Crystal	Symmetry	System	Theory	Separation of the neighboring ruthenium atoms pulled apart most under tensile loading to 10% strain [angstrom]	Separation of the neighboring ruthenium atoms pulled apart most under tensile loading to 11% strain [angstrom]	Separation of the neighboring ruthenium atoms pulled apart most under tensile loading to 11.4% strain [angstrom]	Separation of the neighboring ruthenium atoms pulled apart most under tensile loading to 11.8% strain [angstrom]	Separation of the neighboring ruthenium atoms pulled apart most under tensile loading to 12.5% strain [angstrom]
Ru	P63/mmc	ordered substitutional alloy with Mo occupying 1/16 of the Ru sites, cell formula Ru15Mo, SG P-6m2, charge 0, tensile axis [0001], other σ_ij = 0	DFT (r2SCAN)	2.808	2.876	2.912	2.924	3.006